Computed values

According to PBE+D3(BJ), W$_3$VS$_2$Se$_6$ (space group Pm, no. 6) has a density of 8.300 g/cm³, a mean distance to the nearest neighbour of 2.469 Å, a lattice constant a of 5.629 Å, a lattice constant b of 3.249 Å, a lattice constant c of 12.47 Å and a β of the conventional cell of 90.14 °.

At the PBE level, diamond cubic silicon (space group Fd$\bar{3}$m, no. 227) shows a density of 2.273 g/cm³, a mean distance to the nearest neighbour of 2.371 Å, a lattice constant a of 5.475 Å and a mean distance from the Si site to its 4 nearest neighbours of 2.371 Å. Measurements on Si (Fd-3m) find a density of 2.33 g/cm³ (diamond type) and a = 5.431 Å (crystalline).

At the r2SCAN level, NaBr (space group Cmcm) shows a density of 3.056 g/cm³, a lattice constant a of 4.037 Å, a lattice constant b of 13.20 Å and a lattice constant c of 4.198 Å. When NaBr (NaCl structure, Fm-3m) is measured, the density is 3.2 g/cm³.

At the PBEsol level, ordered In$_{0.5}$Ga$_{0.5}$Bi (space group R3m, no. 160) shows a density of 7.191 g/cm³, a mean distance to the nearest neighbour of 2.784 Å, a lattice constant a of 4.610 Å, a lattice constant c of 22.68 Å and a mean distance from the Bi site to its 4 nearest neighbours of 2.829 Å.

At the r2SCAN level, Mn$_2$CoPd (space group P4/mmm, no. 123) shows a density of 8.518 g/cm³, a mean distance to the nearest neighbour of 2.552 Å, a lattice constant a of 2.956 Å, a lattice constant c of 6.139 Å and a mean distance from the Pd site to its 8 nearest neighbours of 2.685 Å.

At the PBEsol level, ordered HfSe$_{1.75}$Te$_{0.25}$ (space group Cm, no. 8) shows a density of 7.633 g/cm³, a mean distance to the nearest neighbour of 2.669 Å, a lattice constant a of 12.62 Å, a lattice constant b of 7.452 Å, a lattice constant c of 9.021 Å and a β of the conventional cell of 134.4 °.

At the r2SCAN level, potassium calcium iodide (space group Pm$\bar{3}$m, no. 221) shows a density of 3.287 g/cm³, a mean distance to the nearest neighbour of 3.328 Å, a lattice constant a of 6.148 Å and a mean distance from the Ca site to its 6 nearest neighbours of 3.074 Å. When KCaI3 (Cmcm) is measured, the density is 3.81 g/cm³.

According to PBE, Ga$_2$ScAlO$_6$ (space group R3, no. 146) has a density of 5.018 g/cm³, a mean distance to the nearest neighbour of 1.942 Å, a lattice constant a of 5.093 Å, a lattice constant c of 13.58 Å and a mean distance from the Sc site to its 6 nearest neighbours of 2.124 Å.

At the PBEsol level, manganese(II) selenide (space group Fm$\bar{3}$m, no. 225) (remark: not the ground state) shows a density of 6.200 g/cm³, a mean distance to the nearest neighbour of 2.617 Å, a lattice constant a of 5.235 Å and a mean distance from the Mn site to its 6 nearest neighbours of 2.617 Å. In the lab, MnSe (Fm-3m) shows a density of 5.45 g/cm³ (cubic, 298 K) and a = 5.46 Å (NaCl type).

At the PBEsol level, TaNb$_3$WC$_5$ (space group R3m, no. 160) shows a density of 10.79 g/cm³, a mean distance to the nearest neighbour of 2.203 Å, a lattice constant a of 3.129 Å, a lattice constant c of 38.32 Å and a mean distance from the Ta site to its 6 nearest neighbours of 2.213 Å.

According to PBEsol, NaBaCeBiO$_6$ (space group F$\bar{4}$3m, no. 216) has a density of 6.380 g/cm³, a mean distance to the nearest neighbour of 2.291 Å, a lattice constant a of 8.574 Å and a mean distance from the Bi site to its 6 nearest neighbours of 2.093 Å.

According to r2SCAN, WTi$_2$SiO$_8$ (space group Pm, no. 6) has a density of 6.045 g/cm³, a mean distance to the nearest neighbour of 1.860 Å, a lattice constant a of 4.588 Å, a lattice constant b of 2.830 Å, a lattice constant c of 9.216 Å and a β of the conventional cell of 90.53 °.

At the PBE level, tantala (space group Pbam, no. 55) shows a density of 5.841 g/cm³, a mean distance to the nearest neighbour of 1.873 Å, a lattice constant a of 5.781 Å, a lattice constant b of 12.02 Å, a lattice constant c of 3.616 Å and a shortest distance from Ta to another atom of 1.827 Å. As measured, Ta2O5 (α, tetragonal) has a density of 8.37 g/cm³.

At the PBE+D3(BJ) level, AgInI$_4$ (space group R$\bar{3}$m, no. 166) shows a density of 6.044 g/cm³, a mean distance to the nearest neighbour of 3.013 Å, a lattice constant a of 4.218 Å, a lattice constant c of 78.14 Å and a mean distance from the Ag site to its 6 nearest neighbours of 2.951 Å.

According to PBEsol, rock-salt GaP (space group Fm-3m) has a density of 5.088 g/cm³, a mean distance to the nearest neighbour of 2.542 Å, a lattice constant a of 5.085 Å and a mean distance from the Ga site to its 6 nearest neighbours of 2.542 Å. Experimentally, GaP (zincblende, F-43m) has a density of 4.13 g/cm³ (300 K).

At the PBEsol level, PtNi (space group R$\bar{3}$m, no. 166) shows a density of 16.20 g/cm³, a mean distance to the nearest neighbour of 2.602 Å, a lattice constant a of 2.679 Å, a lattice constant c of 12.55 Å and a mean distance from the Ni site to its 12 nearest neighbours of 2.640 Å.

At the PBEsol level, TiZn (space group R-3m) shows a density of 6.207 g/cm³, a mean distance to the nearest neighbour of 2.732 Å, a lattice constant a of 2.732 Å, a lattice constant c of 14.06 Å and a shortest distance from Zn to another atom of 2.732 Å.

At the PBE level, Ag$_2$GaSn (space group P$\bar{6}$m2, no. 187) shows a density of 8.201 g/cm³, a mean distance to the nearest neighbour of 2.853 Å, a lattice constant a of 3.226 Å, a lattice constant c of 9.080 Å and a mean distance from the Ga site to its 12 nearest neighbours of 2.996 Å.

At the PBEsol level, LaIr$_3$GeSi (space group P6/mmm, no. 191) shows a density of 13.31 g/cm³, a mean distance to the nearest neighbour of 2.577 Å, a lattice constant a of 5.600 Å and a lattice constant c of 7.497 Å.

According to PBE+D3(BJ), cadmium(II) chloride (space group P$\bar{3}$m1, no. 164) has a density of 4.074 g/cm³, a mean distance to the nearest neighbour of 2.655 Å, a lattice constant a of 3.856 Å, a lattice constant c of 5.801 Å and a shortest distance from Cd to another atom of 2.655 Å. In experiments on CdCl2 (R-3m), the density is 4.047 g/cm³ (298 K, specific gravity).

According to r2SCAN, InBAlAs3 (space group Cm) has a density of 4.959 g/cm³, a mean distance to the nearest neighbour of 2.251 Å, a lattice constant a of 12.95 Å, a lattice constant b of 3.846 Å, a lattice constant c of 5.632 Å and a β of the conventional cell of 115.7 °.

At the PBEsol level, V$_4$Au$_5$ (space group I4/mmm, no. 139) shows a density of 14.32 g/cm³, a mean distance to the nearest neighbour of 2.613 Å, a lattice constant a of 9.039 Å, a lattice constant c of 3.374 Å and a mean distance from the Au site to its first shell of neighbours of 2.903 Å.

At the PBEsol level, MgCdZn$_2$S$_4$ (space group Pm, no. 6) shows a density of 3.845 g/cm³, a mean distance to the nearest neighbour of 2.361 Å, a lattice constant a of 6.368 Å, a lattice constant b of 3.908 Å, a lattice constant c of 6.866 Å and a β of the conventional cell of 90.17 °.

At the PBE+D3(BJ) level, BiInSe2Te (space group R3m) shows a density of 7.095 g/cm³, a mean distance to the nearest neighbour of 2.883 Å, a lattice constant a of 4.170 Å, a lattice constant c of 28.41 Å and a mean distance from the In site to its 6 nearest neighbours of 2.912 Å.